Calculated properties

transition-state theory on rev-vdW-DF2//r²SCAN+rVV10 (no better than guessing on published processes) predicts that the initial uptake of tetrakis(dimethylamido)hafnium after the inhibitor bis(dimethylamino)dimethylsilane (100 Pa; a layer with a one-molecule gap in each cell wherever it stays) on pristine W(110) against AlN(0001) whose top-layer Al atoms carry NH2 (75%) or NH3 (25%) (precursor at 10 Pa) (remark: this method missed its lab check on sticking probabilities; first steps on ideal surfaces, not a film's selectivity; this approach missed its lab check on selectivity; uptake on W(110) may be too high) has a decadic logarithm of the uptake rate ratio r(W(110))/r(AlN) at 150 °C of 11.4, a decadic logarithm of the uptake rate ratio r(W(110))/r(AlN) at 250 °C of 10.8 and a decadic logarithm of the uptake rate ratio r(W(110))/r(AlN) at 350 °C of 10.4.